Crystal, Space group, System, Method, Calculated band gap [eV]
MnCo₅Zn₂, #139, "(100) face, 6.0 Å film", HSE, 0.00